Relaxed structures from a DFT study of the etch step (*Ge)2(*SiH)Ge• + IF5(g) → (*Ge)2(*SiH)GeF + IF4(g) (the dangling bond taking F from IF5) on Si0.5Ge0.5(100)-(2×1), with one H on each dimer atom

They can include metastable forms, forms that only their symmetry keeps from distorting, and reference structures, such as a clean host or a free molecule. Many lattices were held, and may come from another functional. Learned potentials proposed many of the starting structures, and made any amorphous part.

A slab (5 F, 28 Ge, 23 H, 1 I and 28 Si atoms, net moment 1 μB), relaxed in r2SCAN+rVV10 with the first 32 atoms held:
85
Lattice="11.0667 0 0 0 11.0667 0 0 0 27.5" pbc="T T F"
H 3.598 0.842 6.015
H 9.121 0.841 6.005
H 4.704 1.916 6.021
H 10.257 1.954 6.036
H 0.807 3.582 6.037
H 6.372 3.599 6.016
H 1.93 4.685 6.029
H 7.483 4.721 6.046
H 9.133 6.326 6.044
H 3.584 6.371 6
H 4.724 7.489 6.036
H 10.237 7.505 6.044
H 0.831 9.102 6.049
H 6.342 9.119 6.042
H 1.928 10.234 6.016
H 7.467 10.225 6.018
Ge 2.767 0 6.959
Ge 8.3 0 6.959
Si 0 2.767 6.959
Ge 5.533 2.767 6.959
Ge 2.767 5.533 6.959
Si 8.3 5.533 6.959
Si 0 8.3 6.959
Si 5.533 8.3 6.959
Si 1.383 1.383 8.343
Ge 6.917 1.383 8.343
Si 4.15 4.15 8.343
Ge 9.683 4.15 8.343
Si 1.383 6.917 8.343
Si 6.917 6.917 8.343
Ge 4.15 9.683 8.343
Ge 9.683 9.683 8.343
Si 2.723 2.808 9.672
Si 0.052 5.512 9.705
Ge 5.534 5.533 9.727
Ge 2.755 8.279 9.746
Si 8.256 8.301 9.689
Si 5.55 11.048 9.719
Ge 11.064 0.046 9.764
Ge 8.334 2.74 9.793
Ge 4.116 1.386 10.991
Ge 9.664 6.897 10.993
Si 1.366 4.123 11.133
Si 6.936 4.164 11.072
Si 1.397 9.704 11.061
Si 9.715 1.395 11.238
Ge 4.163 6.919 11.231
Ge 6.908 9.668 11.174
Ge 5.533 2.784 12.383
Si 8.27 5.544 12.374
Ge 11.053 8.326 12.369
Si 2.766 11.055 12.362
Si 0.04 2.758 12.581
Ge 2.725 5.486 12.617
Si 5.542 8.31 12.65
Ge 8.34 11.059 12.653
Si 1.459 1.287 13.828
Si 4.087 9.78 13.838
Ge 9.636 4.224 13.861
Si 6.983 6.844 13.858
Ge 1.286 6.978 13.929
Si 9.781 9.604 13.927
Ge 6.83 1.435 13.955
Ge 4.216 4.083 13.966
Si 4.989 0.452 15.124
Si 6.056 5.091 15.126
Si 10.532 6.038 15.142
Ge 8.807 7.771 15.131
Ge 2.281 8.862 15.123
Si 0.525 10.575 15.063
Ge 3.254 2.175 15.161
Ge 7.774 3.328 15.188
H 5.324 0.026 16.512
F 8.287 0.069 16.464
H 5.709 5.512 16.515
H 10.874 5.641 16.538
H 0.206 10.967 16.475
H 2.811 2.511 16.603
H 8.39 8.133 16.576
H 2.68 8.535 16.581
F 9.752 1.751 17.9
I 8.889 0.115 18.262
F 7.449 1.218 18.438
F 7.598 9.874 18.683
F 9.069 0.473 20.099

A slab (5 F, 28 Ge, 23 H, 1 I and 28 Si atoms, net moment 1 μB), relaxed in r2SCAN+rVV10 with the first 32 atoms held:
85
Lattice="11.0667 0 0 0 11.0667 0 0 0 27.5" pbc="T T F"
H 3.598 0.842 6.015
H 9.121 0.841 6.005
H 4.704 1.916 6.021
H 10.257 1.954 6.036
H 0.807 3.582 6.037
H 6.372 3.599 6.016
H 1.93 4.685 6.029
H 7.483 4.721 6.046
H 9.133 6.326 6.044
H 3.584 6.371 6
H 4.724 7.489 6.036
H 10.237 7.505 6.044
H 0.831 9.102 6.049
H 6.342 9.119 6.042
H 1.928 10.234 6.016
H 7.467 10.225 6.018
Ge 2.767 0 6.959
Ge 8.3 0 6.959
Si 0 2.767 6.959
Ge 5.533 2.767 6.959
Ge 2.767 5.533 6.959
Si 8.3 5.533 6.959
Si 0 8.3 6.959
Si 5.533 8.3 6.959
Si 1.383 1.383 8.343
Ge 6.917 1.383 8.343
Si 4.15 4.15 8.343
Ge 9.683 4.15 8.343
Si 1.383 6.917 8.343
Si 6.917 6.917 8.343
Ge 4.15 9.683 8.343
Ge 9.683 9.683 8.343
Si 2.723 2.808 9.672
Si 0.052 5.512 9.705
Ge 5.534 5.534 9.727
Ge 2.755 8.279 9.746
Si 8.255 8.302 9.688
Si 5.549 11.049 9.719
Ge 11.064 0.047 9.763
Ge 8.333 2.741 9.794
Ge 4.116 1.388 10.992
Ge 9.663 6.898 10.992
Si 1.365 4.123 11.132
Si 6.936 4.165 11.072
Si 1.398 9.705 11.061
Si 9.715 1.396 11.239
Ge 4.164 6.92 11.231
Ge 6.908 9.669 11.174
Ge 5.533 2.786 12.383
Si 8.271 5.544 12.375
Ge 11.053 8.327 12.365
Si 2.767 11.056 12.363
Si 0.039 2.759 12.582
Ge 2.725 5.485 12.614
Si 5.542 8.311 12.65
Ge 8.339 11.06 12.653
Si 1.46 1.288 13.83
Si 4.087 9.78 13.84
Ge 9.634 4.223 13.863
Si 6.984 6.845 13.859
Ge 1.287 6.979 13.925
Si 9.782 9.605 13.923
Ge 6.83 1.437 13.954
Ge 4.216 4.084 13.967
Si 4.99 0.453 15.126
Si 6.056 5.093 15.127
Si 10.534 6.04 15.138
Ge 8.811 7.772 15.129
Ge 2.28 8.861 15.122
Si 0.525 10.575 15.061
Ge 3.255 2.176 15.163
Ge 7.772 3.328 15.192
F 8.27 0.066 16.446
H 5.326 0.029 16.514
H 5.706 5.513 16.515
H 10.88 5.651 16.536
H 0.205 10.964 16.472
H 2.814 2.514 16.605
H 8.399 8.133 16.577
H 2.668 8.528 16.581
F 9.76 1.6 18.013
I 8.805 11.062 18.264
F 7.416 1.162 18.44
F 7.434 9.809 18.583
F 8.937 0.26 20.121

A slab (5 F, 28 Ge, 23 H, 1 I and 28 Si atoms, net moment 1 μB), relaxed in r2SCAN+rVV10 with the first 32 atoms held:
85
Lattice="11.0667 0 0 0 11.0667 0 0 0 27.5" pbc="T T F"
H 3.598 0.842 6.015
H 9.121 0.841 6.005
H 4.704 1.916 6.021
H 10.257 1.954 6.036
H 0.807 3.582 6.037
H 6.372 3.599 6.016
H 1.93 4.685 6.029
H 7.483 4.721 6.046
H 9.133 6.326 6.044
H 3.584 6.371 6
H 4.724 7.489 6.036
H 10.237 7.505 6.044
H 0.831 9.102 6.049
H 6.342 9.119 6.042
H 1.928 10.234 6.016
H 7.467 10.225 6.018
Ge 2.767 0 6.959
Ge 8.3 0 6.959
Si 0 2.767 6.959
Ge 5.533 2.767 6.959
Ge 2.767 5.533 6.959
Si 8.3 5.533 6.959
Si 0 8.3 6.959
Si 5.533 8.3 6.959
Si 1.383 1.383 8.343
Ge 6.917 1.383 8.343
Si 4.15 4.15 8.343
Ge 9.683 4.15 8.343
Si 1.383 6.917 8.343
Si 6.917 6.917 8.343
Ge 4.15 9.683 8.343
Ge 9.683 9.683 8.343
Si 2.723 2.808 9.668
Si 0.059 5.513 9.712
Ge 5.531 5.538 9.723
Si 8.26 8.292 9.681
Si 5.559 11.043 9.721
Ge 0.001 0.048 9.758
Ge 8.336 2.734 9.796
Ge 2.748 8.274 9.757
Ge 4.116 1.385 10.978
Ge 9.659 6.909 11.009
Si 1.374 4.123 11.139
Si 6.937 4.169 11.061
Si 1.384 9.717 11.082
Si 9.728 1.39 11.239
Ge 4.163 6.919 11.239
Ge 6.92 9.644 11.169
Ge 5.516 2.797 12.355
Si 8.28 5.532 12.373
Ge 11.034 8.346 12.401
Si 2.783 11.055 12.363
Si 0.06 2.747 12.584
Ge 2.716 5.499 12.63
Ge 8.388 11.003 12.625
Si 5.554 8.298 12.656
Si 1.481 1.276 13.83
Si 4.097 9.77 13.837
Ge 6.81 1.394 13.87
Ge 9.675 4.233 13.856
Si 7.005 6.833 13.862
Ge 4.217 4.08 13.975
Ge 1.267 7.003 13.961
Si 9.473 9.946 14.547
Si 5.008 0.443 15.12
Ge 7.755 3.3 15.056
Si 6.058 5.091 15.135
Ge 2.302 8.864 15.143
Ge 3.27 2.165 15.17
Si 10.528 6.041 15.176
Ge 8.78 7.731 15.224
Si 0.596 10.608 15.159
F 8.646 10.85 15.658
H 5.395 0.023 16.495
H 5.763 5.461 16.547
H 0.449 0.033 16.563
H 2.827 2.502 16.608
H 10.895 5.611 16.552
H 2.735 8.512 16.582
F 8.233 2.817 16.714
H 8.268 7.899 16.672
F 7.628 10.054 18.192
I 8.399 0.753 18.575
F 9.222 2.283 19.436
F 8.669 11.043 20.251

A slab (5 F, 28 Ge, 23 H, 1 I and 28 Si atoms, net moment 1 μB), relaxed in r2SCAN+rVV10 with the first 32 atoms held:
85
Lattice="11.0667 0 0 0 11.0667 0 0 0 27.5" pbc="T T F"
H 3.598 0.842 6.015
H 9.121 0.841 6.005
H 4.704 1.916 6.021
H 10.257 1.954 6.036
H 0.807 3.582 6.037
H 6.372 3.599 6.017
H 1.93 4.685 6.029
H 7.483 4.721 6.046
H 9.133 6.326 6.044
H 3.584 6.371 6
H 4.724 7.489 6.036
H 10.237 7.505 6.044
H 0.831 9.102 6.049
H 6.342 9.119 6.042
H 1.928 10.234 6.017
H 7.467 10.225 6.018
Ge 2.767 0 6.959
Ge 8.3 0 6.959
Si 0 2.767 6.959
Ge 5.533 2.767 6.959
Ge 2.767 5.533 6.959
Si 8.3 5.533 6.959
Si 0 8.3 6.959
Si 5.533 8.3 6.959
Si 1.383 1.383 8.343
Ge 6.917 1.383 8.343
Si 4.15 4.15 8.343
Ge 9.683 4.15 8.343
Si 1.383 6.917 8.343
Si 6.917 6.917 8.343
Ge 4.15 9.683 8.343
Ge 9.683 9.683 8.343
Si 2.728 2.809 9.68
Si 0.054 5.51 9.706
Ge 5.529 5.533 9.73
Ge 2.753 8.281 9.748
Si 8.254 8.302 9.684
Si 5.548 11.047 9.717
Ge 11.059 0.05 9.766
Ge 8.333 2.744 9.792
Ge 4.128 1.375 11.014
Ge 9.669 6.908 10.984
Si 1.365 4.117 11.14
Si 6.949 4.169 11.084
Si 1.395 9.71 11.065
Si 9.707 1.404 11.244
Ge 4.16 6.919 11.238
Ge 6.894 9.659 11.167
Ge 5.527 2.804 12.392
Si 8.279 5.571 12.371
Ge 11.047 8.335 12.365
Si 2.751 11.064 12.378
Si 0.035 2.759 12.594
Ge 2.72 5.485 12.624
Ge 8.331 11.041 12.627
Si 5.53 8.316 12.661
Si 4.056 9.774 13.846
Si 1.441 1.287 13.852
Ge 9.655 4.269 13.852
Si 6.993 6.865 13.864
Ge 1.267 6.984 13.93
Si 9.777 9.605 13.932
Ge 4.214 4.072 13.997
Ge 7.058 1.154 14.396
Ge 7.729 3.404 15.076
Si 6.028 5.138 15.142
Ge 2.245 8.873 15.138
Si 0.489 10.595 15.101
Si 4.912 0.418 15.202
Ge 3.225 2.182 15.194
Si 10.527 6.06 15.182
Ge 8.799 7.794 15.167
F 8.117 0.458 15.772
H 0.153 10.995 16.495
H 2.79 2.535 16.629
H 5.732 5.51 16.551
H 10.937 5.671 16.554
H 8.357 8.176 16.592
H 2.668 8.517 16.58
H 5.145 11.003 16.594
F 10.413 2.826 16.846
I 8.608 2.726 17.538
F 8.753 4.631 17.551
F 6.859 3.102 18.239
F 9.344 3.135 19.274

A slab (5 F, 28 Ge, 23 H, 1 I and 28 Si atoms, net moment 1 μB), relaxed in r2SCAN+rVV10 with the first 32 atoms held:
85
Lattice="11.0667 0 0 0 11.0667 0 0 0 27.5" pbc="T T F"
H 3.598 0.842 6.015
H 9.121 0.841 6.005
H 4.704 1.916 6.021
H 10.257 1.954 6.036
H 0.807 3.582 6.037
H 6.372 3.599 6.016
H 1.93 4.685 6.029
H 7.483 4.721 6.046
H 9.133 6.326 6.044
H 3.584 6.371 6
H 4.724 7.489 6.036
H 10.237 7.505 6.044
H 0.831 9.102 6.049
H 6.342 9.119 6.042
H 1.928 10.234 6.016
H 7.467 10.225 6.018
Ge 2.767 0 6.959
Ge 8.3 0 6.959
Si 0 2.767 6.959
Ge 5.533 2.767 6.959
Ge 2.767 5.533 6.959
Si 8.3 5.533 6.959
Si 0 8.3 6.959
Si 5.533 8.3 6.959
Si 1.383 1.383 8.343
Ge 6.917 1.383 8.343
Si 4.15 4.15 8.343
Ge 9.683 4.15 8.343
Si 1.383 6.917 8.343
Si 6.917 6.917 8.343
Ge 4.15 9.683 8.343
Ge 9.683 9.683 8.343
Si 2.724 2.808 9.674
Si 0.053 5.512 9.705
Ge 5.531 5.535 9.725
Ge 2.754 8.279 9.745
Si 8.256 8.3 9.688
Si 5.551 11.047 9.717
Ge 11.064 0.047 9.763
Ge 8.333 2.741 9.793
Ge 4.117 1.382 10.99
Ge 9.665 6.9 10.992
Si 1.364 4.122 11.134
Si 6.935 4.167 11.069
Si 1.396 9.704 11.061
Si 9.719 1.401 11.237
Ge 4.16 6.918 11.23
Ge 6.907 9.665 11.173
Ge 5.53 2.787 12.38
Si 8.27 5.547 12.37
Ge 11.051 8.33 12.37
Si 2.768 11.052 12.363
Si 0.038 2.765 12.589
Ge 2.719 5.486 12.617
Si 5.539 8.306 12.647
Ge 8.345 11.06 12.642
Si 1.461 1.284 13.827
Si 4.086 9.771 13.838
Ge 6.835 1.433 13.944
Ge 9.63 4.235 13.864
Si 6.983 6.847 13.854
Ge 1.278 6.978 13.93
Si 9.775 9.607 13.927
Ge 4.213 4.084 13.968
Si 5.003 0.44 15.115
Si 6.05 5.096 15.124
Si 10.521 6.051 15.148
Ge 8.795 7.782 15.137
Ge 2.279 8.857 15.125
Si 0.527 10.573 15.057
Ge 3.266 2.161 15.156
Ge 7.765 3.332 15.181
F 11.006 2.789 16.348
H 5.356 0.022 16.502
H 5.696 5.518 16.51
H 10.871 5.675 16.545
H 0.212 10.956 16.471
H 2.842 2.48 16.611
H 8.366 8.159 16.573
H 2.664 8.527 16.586
F 9.339 1.303 17.774
I 10.935 2.231 18.159
F 9.776 3.635 18.266
F 1.114 3.583 18.581
F 10.527 2.084 19.99
